Within r2SCAN-D4//ωB97X-D3(BJ), the gas-phase dissociative electron attachment e⁻ + ScPhCl2 → ScCl2⁻ + Ph (remark: not checked against measurements) is found to have a thermochemical threshold energy at 0 K of 1.94 eV.
Within r2SCAN+rVV10, polar orthorhombic (Pca21) Hf0.5Zr0.5O2 with La on 6.25% of the cation sites, Gd on 6.25% of the cation sites and compensating vacancies on 3.12% of the O sites (stress-free, one quasi-random Hf14Zr14La2Gd2O62 cell, lowest unconstrained path found for polarization reversal in 32 formula units) (remark: 4f levels left out) is found to have a volume per cation site (at the transition state) of 34.73 Å³ and a computed band gap (at the transition state) of 4.08 eV.